DFT results

TM run on IrAsTe in Pmn21, (100) surface, 17.7 Å film finished: WF = 4.84 eV
DFT-r2SCAN run on (1 0 0)-oriented SnGe7C2 surface in I-4m2, no. 119, slab thickness = 3.7 Å (remark: doubtful) finished: WF = 4.27 eV
rSCAN run on (0 0 1)-oriented RuAsTe surface in P21/c, no. 14, slab thickness = 11.7 Å (remark: doubtful) finished: WF = 4.74 eV
DFT-HSE06 run on LiZrPtGa in F-43m, (110) surface, 6.7 Å film finished: WF = 3.41 eV
DFT (LDA) run on (1 1 0)-oriented MgLa2Al surface in P4/mmm, no. 123, slab thickness = 10.7 Å (remark: doubtful: the cells may differ in a second way, such as a distortion that only some of them made, so their differences needn't come from the stated change) finished: WF = 3.12 eV
DFT-PBEsol run on (11-20)-oriented BaZn surface in P63/mmc, no. 194, slab thickness = 11.5 Å finished: WF = 2.74 eV
DFT-HSE06 run on V4Mo3 in R-3m, (0001) surface, 6.2 Å film finished: WF = 3.69 eV
DFT (LDA) run on (10-11)-oriented VSn surface in P6/mmm, no. 191, slab thickness = 7.6 Å finished: WF = 4.66 eV
DFT-HSE06 run on Y2NiZn, (110) film, about 10 Å thick, with Sc for the outermost Y finished: WF = 3.48 eV
DFT-PBEsol run on HfVO4, thin film exposing the (001) face, ~10 Å thick ({110} of the parent tetragonal lattice) finished: WF = 6.94 eV
DFT-PBEsol run on VMo, thin film exposing the (001) face, approx. thickness: 12 Å, orientation: {100} (parent cubic basis), substitution: W for outermost Mo finished: WF = 4.37 eV
DFT-HSE06 run on SrRhZn, thin film exposing the (100) face, film thickness ~9 Å, plane indexed on the ordered lattice finished: WF = 2.97 eV
optB88-vdW run on (1 0 0)-oriented MoRu6 surface in C2/m, no. 12, slab thickness = 8.4 Å finished: WF = 4.71 eV
DFT (LDA) run on (1 0 0)-oriented Ti3Sn surface in I4/mmm, no. 139, slab thickness = 6.0 Å finished: WF = 4.08 eV
DFT-r2SCAN run on Cs2Rh2NiS4, (110) film, about 8 Å thick (on the ordered crystal's own axes), with O for the outermost S (remark: doubtful) finished: WF = 2.43 eV
DFT-PBEsol run on (0 0 1)-oriented Pd8AuIn2 surface in C2/m, no. 12, slab thickness = 6.0 Å finished: WF = 4.49 eV